DFT results

AM05 gives a Sn atom occupying a Ge lattice site (SnGe) (site 3 of 4) in Ge$_2$Si (space group P$\bar{1}$) (on 1 of 16 sublattice sites) (remark: doubtful) a ΔE$_{sub}$ of 0.38 eV.
GGA-PBEsol predicts that a Mg atom occupying an In lattice site (MgIn) (next to 2 As and 2 Sb) in Al$_2$In$_2$AsSb$_3$ (space group Pmm2) (on 1 of 8 sublattice sites) has a ΔE$_{sub}$ of -0.02 eV.
r²SCAN predicts that the Al_Cd defect (next to 3 Se and 1 Te) in Cd4SSeTe2 (space group R3m, no. 160) (1-in-16 replacement) has a ΔE$_{sub}$ of 0.63 eV.
PET-OMat-S (machine-learned potential) predicts that a Pb atom occupying an In lattice site (PbIn) (next to 3 As and 1 P) in GaIn$_2$PAs$_2$ (space group P3m1) (on 1 of 8 sublattice sites) has a ΔE$_{sub}$ of 1.00 eV.
SevenNet-l3i5 (machine-learned potential) gives a Sn atom occupying a Bi lattice site (Sn_Bi) in ScBi2AlO6 (space group No. 148) (1-in-8 replacement) a ΔE$_{sub}$ of 0.36 eV.
GGA-PBEsol gives an In atom occupying a Sn lattice site (InSn) in chalcopyrite SnZnP$_2$ (on 1 of 8 sublattice sites) a ΔE$_{sub}$ of 0.35 eV.
MACE-MPA-0 (machine-learned potential) gives a Cl atom occupying a N lattice site (ClN) in Hf$_4$C$_3$N (space group P4/mmm) (+1.6% (001) epitaxial strain, dopant fraction 1/4) a ΔE$_{sub}$ of 3.32 eV.
r²SCAN predicts that a Cl atom occupying a S lattice site (ClS) (next to 4 Cd) in ZnCd$_5$S$_3$Se$_3$ (space group P3m1) (on 1 of 9 sublattice sites) has a ΔE$_{sub}$ of 0.69 eV.
r²SCAN predicts that an In atom occupying a Li lattice site (InLi) in Sn$_2$AuLi (space group P$\bar{3}$m1) (on 1 of 9 sublattice sites) (remark: doubtful) has a ΔE$_{sub}$ of 0.80 eV.
r2SCAN+D3(BJ) predicts that Hf substituting for Zr in ZrCl3 (space group P63/mcm) (1 in 6) has a ΔE$_{sub}$ of 0.23 eV.
SevenNet-l3i5 (machine-learned potential) gives a Bi atom occupying a Ge lattice site (BiGe) (site 2 of 4) in SnSi$_3$Ge$_4$ (space group P3m1) (on 1 of 16 sublattice sites) a ΔE$_{sub}$ of 0.94 eV.
r²SCAN predicts that a Ge atom occupying an Al lattice site (GeAl) in GaAl$_2$InSc$_4$N$_8$ (space group P2/m) (on 1 of 4 sublattice sites) has a ΔE$_{sub}$ of 3.69 eV.
GGA-PBEsol predicts that an As atom occupying a S lattice site (AsS) (next to 1 Nb and 2 Ta) in a sheet of NbTa$_3$S$_8$ (on 1 of 24 sublattice sites) has a ΔE$_{sub}$ of 2.24 eV.
LDA gives a vanadium atom occupying a Zr lattice site in ZrHfN$_2$ (space group P$\bar{6}$m2) (on 1 of 9 sublattice sites) (remark: doubtful: it includes the strain energy of another functional's geometry) a ΔE$_{sub}$ of 2.26 eV.
PET-MAD-S 1.6 (machine-learned potential) predicts that a Ga atom occupying an Al lattice site (GaAl) in AlScN$_2$ (space group C2/m) (+1% (001) biaxial strain ({311} of the parent cubic lattice), 1 out of 8 replaced) has a ΔE$_{sub}$ of 2.28 eV.
PET-OMat-S (machine-learned potential) predicts that a Sr atom occupying a Ba lattice site (SrBa) in cotunnite-type BaH$_2$ (on 1 of 8 sublattice sites) has a ΔE$_{sub}$ of -0.03 eV.
AM05 predicts that Mo substituting for Nb (site 2 of 2) in LaYNb2O8 (space group C2) (1 in 4) (remark: doubtful: it includes the strain energy of another functional's geometry) has a ΔE$_{sub}$ of 3.25 eV.
r2SCAN+rVV10 predicts that a Mo atom occupying a W lattice site (MoW) in WThB$_4$ (space group Cmmm) (on 1 of 4 sublattice sites) (remark: doubtful: it includes the strain energy of another functional's geometry) has a ΔE$_{sub}$ of -0.27 eV.
GGA-PBEsol gives a S atom occupying a P lattice site (SP) in Ir$_2$BaP$_2$ (space group I4/mmm) (on 1 of 10 sublattice sites) a ΔE$_{sub}$ of 0.88 eV.
GGA-PBE predicts that a Bi atom occupying a Sn lattice site (BiSn) in dolomite-type SrB$_2$SnO$_6$ (space group R$\bar{3}$) (on 1 of 4 sublattice sites) has a ΔE$_{sub}$ of 2.49 eV.
SevenNet-0 (machine-learned potential) predicts that a Ge atom occupying a Si lattice site (GeSi) in Cu$_2$LaSi$_2$ (space group I4/mmm) (on 1 of 10 sublattice sites) has a ΔE$_{sub}$ of 0.05 eV.
PET-MAD-S 1.6 (machine-learned potential) gives a B atom occupying a C lattice site (BC) (site 4 of 6) in WSi$_2$C$_3$ (space group P3m1) (on 1 of 24 sublattice sites) a ΔE$_{sub}$ of 2.02 eV.
PBE+D3 predicts that a substitutional B atom (BC) in a sheet of C (on 1 of 32 sublattice sites) (remark: doubtful: it includes the strain energy of another functional's geometry) has a ΔE$_{sub}$ of 1.00 eV.
LDA predicts that a Pt atom occupying an Au lattice site (PtAu) in AuSb$_2$ (space group Pa$\bar{3}$) (on 1 of 8 sublattice sites) has a ΔE$_{sub}$ of -1.08 eV.
GGA-PBE gives a Na atom occupying a Ca lattice site (NaCa) (next to 1 Bi, 8 Ca and 4 In) in BiInCa$_4$ (space group P4mm) (on 1 of 16 sublattice sites) a ΔE$_{sub}$ of 0.61 eV.
LDA gives Ge substituting for Al in AlSb (space group P3m1) (1 in 18) (remark: doubtful: it includes the strain energy of another functional's geometry) a ΔE$_{sub}$ of 1.09 eV.
PW91 gives B substituting for C (next to 1 Nb and 3 Si) in NbSi2C3 (space group P3m1) (1 in 12) (remark: doubtful: it includes the strain energy of another functional's geometry) a ΔE$_{sub}$ of 0.96 eV.
GGA-PBEsol gives a S atom occupying an As lattice site (SAs) (site 1 of 3) in Ga$_2$PAs (space group Pm) (on 1 of 6 sublattice sites) (remark: doubtful) a ΔE$_{sub}$ of 0.19 eV.
MACE-MPA-0 (machine-learned potential) predicts that a S atom occupying a P lattice site (SP) in InPd$_5$P (space group P4/mmm) (on 1 of 4 sublattice sites) has a ΔE$_{sub}$ of 1.28 eV.
SevenNet-l3i5 (machine-learned potential) gives an As atom occupying a N lattice site (AsN) (next to 3 Ga and 1 Sc) in ScGa$_2$N$_3$ (space group P6$_3$mc) (on 1 of 24 sublattice sites) a ΔE$_{sub}$ of 1.90 eV.
GGA-PBE predicts that Sn substituting for Ti (site 3 of 3) in Hf2Ti5N7 (space group P-1) (1 in 10) (remark: doubtful: it includes the strain energy of another functional's geometry) has a ΔE$_{sub}$ of 6.90 eV.
GGA-PBEsol predicts that a Sc atom occupying a Nb lattice site (Sc$_{\mathrm{Nb}}$) (site 1 of 2) in VNb$_2$Ta$_3$C$_3$ (space group P3m1) (on 1 of 8 sublattice sites) has a ΔE$_{sub}$ of 0.58 eV.